Computed values

With r²SCAN+U, we obtain for tetragonal Cu3LaBa2O6 (P4/mmm, #123) a largest spin moment within a sphere of 0.59 μB.
With r²SCAN, we obtain for orthorhombic Zn3Pr (Pnma, #62) a volume of 19.6 Å³/atom.
Calculations on tetragonal TaCl4F (I-4, #82) with r²SCAN+rVV10 yield an electron mass (in the ab plane) of 2.7 m_e and an electron mass (along c) of 42 m_e.
Calculations on tetragonal AlRhZr4 (I422, #97) with r²SCAN yield a resistivity times mean free path along worst axis of 29.0 ×10⁻¹⁶ Ω m².
Calculations on trigonal Sn2Sb2Te5 (P-3m1, #164) with r²SCAN+rVV10 yield an electron density of states mass of 0.89 m_e, an effective density of conduction states at 300 K of 2.1e+19 per cm³, a distance to the next conduction band of 0.05 eV, a hole mass of 0.11 m_e, a hole density of states mass of 0.11 m_e and an effective density of valence states at 300 K of 9.7e+17 per cm³.
Calculations on tetragonal Ru2Mg2BaO7 (I4/mmm, #139) with r²SCAN yield a quadrupole coupling size (Mg) of 5.64 MHz, a highest NQR line (Mg) of 1.69 MHz, a field gradient Vzz (Ru) of -5.62 ×10²¹ V/m², a field gradient's asymmetry (Ru) of 0.00, a quadrupole coupling size (Ru) of 62.5 MHz and a highest NQR line (Ru) of 18.7 MHz.
With r²SCAN, we obtain for hexagonal Ga3MoTi5 (P63/mcm, #193) a resistivity times mean free path along worst axis of 35.4 ×10⁻¹⁶ Ω m² and a spin polarisation of current of 2 %.
With r²SCAN+rVV10, we obtain for Rb2LaBiTe4 (P2/m) a theoretical band gap of 1.78 eV.
With r²SCAN+rVV10, we obtain for monoclinic IrCaBr6 (C2/m, #12) a nearest neighbours (Ir–Br) of 2.45 Å and a nearest neighbours (Ca–Br) of 2.86 Å.
Calculations on Cu4TiS4 (I-42m) with r²SCAN shifted to the HSE06 gap yield a theoretical onset above band gap of 0.36 eV, an onset of direct absorption at 10 per μm of 2.78 eV, a direct absorption at 589 nm of 0.00 per μm and an efficiency of an ideal solar cell 0.5 μm thick by direct absorption of 6.8 %.
Calculations on Ba2OsO5(OH) (Cm) with r²SCAN yield a quadrupole coupling size (H) of 0.278 MHz and a highest NQR line (H) of 0.210 MHz.
Calculations on orthorhombic Mo5W3 (Amm2, #38) with r²SCAN yield a plasma frequency of 6.93 eV, a rms Fermi velocity of 7.87 ×10⁵ m/s, a resistivity times mean free path of 9.02 ×10⁻¹⁶ Ω m², a lowest plasma frequency of 6.92 eV, a highest plasma frequency of 6.93 eV and a resistivity times mean free path along best axis of 9.01 ×10⁻¹⁶ Ω m².